Ag2W2O7 (P-1) by DFT-r2SCAN → d_NN(W–O) 1.71 Å, d_NN(Ag–O) 2.20 Å
trirutile-type nickel(II) antimonate, at 300 K by r²SCAN+U → median mean free path of heat-carrying phonons 98 nm, median group velocity v_g of the heat carriers 3.8 km/s, median τ_ph (heat carriers) 23 ps
tetragonal Bi2Sr2Ba2O (I4/mmm) by r²SCAN+rVV10 and r²SCAN → vibrational frequency with the highest IR intensity 247 cm^-1, highest infrared intensity among the vibrational modes 1487 km/mol, combined IR intensity of all vibrational modes 2825 km/mol, ω_LO,max 284 cm^-1
monoclinic manganese selenophosphate (C2/m) by r²SCAN+rVV10 → largest phonon frequency in the Brillouin zone 487 cm^-1, first moment of the normalized phonon density of states 185 cm^-1, equivalent Debye temperature for the first phonon frequency moment 356 K, largest frequency gap in the phonon band structure 126 cm^-1, energy of zero-point lattice vibrations 34.5 meV atom⁻¹, specific heat capacity at constant volume c_V (T = 298 K) 0.353 J/(g K)